{"formula": "Si0.5Ge0.5(100), with OH on each dimer's Si and H on its Ge, on alternate sides of the row", "case": "gain peak (mostly the symmetric C-H stretch of CH3 bonded to Si; the lower in wavenumber of 2 such) in the infrared difference spectrum (after less before, reacting groups only, field normal to the surface, 20 cm-1 line width) of the step O-H* + SiMe3(NMe2) → O-SiMe3* + HNMe2, 1.2 nm² cell", "xc": "r2SCAN+rVV10", "remark": "one random arrangement of the alloy; the product may have lower forms", "harmonic vibrational frequency [cm⁻¹]": 2992}
{"formula": "4H-silicon carbide", "case": "substitutional S on the C site complexed with substitutional Mg on the Si site (SC–MgSi), 4H polytype, charge 0, C3v symmetry, local vibrational mode: the 3rd highest of 3, mostly of atoms other than the defect's Mg, in a phonon gap", "xc": "r2SCAN", "remark": "its lab check passed, but had no case like this", "harmonic frequency [cm⁻¹]": 696}
{"formula": "(101)-oriented alpha-cristobalite SiO₂ with 4.9 Q3 Si-OH surface sites per nm²", "case": "band of the bend of OH bonded to Si (the higher in wavenumber of 2 such; one mode per cell) at the reacting site after the step O-SiH2I* + H2O → O-SiH2(OH)* + HI (earlier: SiH2I2 binds at O-H and loses I as HI), 1.6 nm² per periodic cell", "xc": "PBEsol", "remark": "such values missed their lab check in r2SCAN+rVV10; the product may have lower forms", "harmonic vibrational frequency [cm⁻¹]": 1139}
{"formula": "clean Ir(111)", "case": "band of the in-plane vibration of H bonded to three Ir (the 2nd highest in wavenumber of 3 such; one mode per cell) at the reacting site after the step SiH3* → SiH2* + H* (earlier: SiH4 dissociates at its bond to H), 1.0 nm² per periodic cell", "xc": "PBEsol", "remark": "such values missed their lab check in r2SCAN+rVV10; one H had left the Si atom beforehand, which the equation doesn't show; the product may have lower forms", "harmonic vibrational frequency [cm⁻¹]": 510}
{"formula": "alpha-gallium nitride", "case": "substitutional Sn on the Ga site complexed with substitutional B on the Ga site (SnGa–BGa), charge +1, C1 symmetry, local vibrational mode: the highest of 7", "xc": "r2SCAN", "remark": "may lie within the host's longitudinal optical band", "harmonic frequency [cm⁻¹]": 777, "ω_harm (defect B: ¹¹B → ¹⁰B) [cm⁻¹]": 796}
{"formula": "ordered Hf₀.₅Zr₀.₅O₂", "sg": "#7", "case": "H interstitial complexed with substitutional W on the Hf site (Hᵢ–W_{Hf}), polar orthorhombic phase, Hf and Zr in alternate (001) planes, charge -2, C1 symmetry, local vibrational mode: the highest of 3, mainly a stretch of W-H", "xc": "r2SCAN", "harmonic frequency [cm⁻¹]": 1979, "harmonic vibrational frequency of the deuterated defect (H → D) [cm⁻¹]": 1406}
{"formula": "clean Mo(110)", "case": "band of the up-and-down vibration of H bonded to three Mo (mixed with the in-plane vibration of H bonded to three Mo; the lower in wavenumber of 2 such; one mode per cell) at the reacting site before the step SiH2* → SiH* + H* (earlier: SiH4 dissociates at its bond to H, then the fragment gives H to the face), 1.1 nm² per periodic cell", "xc": "r2SCAN+rVV10", "remark": "such values missed their lab check in r2SCAN+rVV10", "harmonic vibrational frequency [cm⁻¹]": 1131, "ω_harm (D in place of H) [cm⁻¹]": 801}
{"formula": "H-terminated Si(001)-(2×1)", "case": "band of the Si-B stretch of BH2 bonded to two Si (mixed with the wag of BH2 bonded to two Si; the higher in wavenumber of 2 such; one mode per cell) at the reacting site after the step BH3(g) + H* → BH2* + H2(g) (at a surface Si atom), 2.4 nm² per periodic cell", "xc": "rev-vdW-DF2", "remark": "other bonds also changed, which the equation doesn't show; the product may have lower forms", "harmonic vibrational frequency [cm⁻¹]": 655}
{"formula": "clean Ru(0001)", "case": "band of the antisymmetric C-H stretch of CH2 bonded to C and Ru (one mode per cell) at the reacting site after the step Pt(MeCp)Me3 → C9H15Pt* + H* (Pt(MeCp)Me3 dissociates at a C-H bond of the ring's methyl), 1.0 nm² per periodic cell", "xc": "rev-vdW-DF2", "remark": "such values missed their lab check in r2SCAN+rVV10; the product may have lower forms", "harmonic vibrational frequency [cm⁻¹]": 3035}
{"formula": "OH-terminated amorphous InGaZnO₄ (6.9 OH nm⁻²)", "case": "band of the bend of OH bonded to two Zn (the highest in wavenumber of 3 such; one mode per cell) at the reacting site before the step O-MoO2Cl* + H2O → O-MoO2(OH)* + HCl (earlier: MoO2Cl2 binds at O-H and loses Cl as HCl), 1.2 nm² per periodic cell", "xc": "r2SCAN+rVV10", "remark": "such values missed their lab check in r2SCAN+rVV10; one small patch, and a learned potential made the glass", "harmonic vibrational frequency [cm⁻¹]": 863, "ω_harm (D in place of H) [cm⁻¹]": 631}
{"formula": "HfO2", "sg": "Pca21", "case": "vacancy of O next to interstitial H, charge -1, at a 4-fold site of O, C1 symmetry, local vibrational mode: the 2nd highest of 3", "xc": "HSE06 at r2SCAN's lattice", "harmonic frequency [cm⁻¹]": 1396}
{"formula": "zinc-blende ZnSe", "sg": "#216", "case": "substitutional N on the Se site complexed with substitutional Cl on the Se site (NSe–ClSe), charge 0, Cs symmetry, local vibrational mode: the 2nd highest of 4", "xc": "HSE06 at r2SCAN's lattice", "harmonic vibrational frequency (64-site supercell, single k-point) [cm⁻¹]": 559}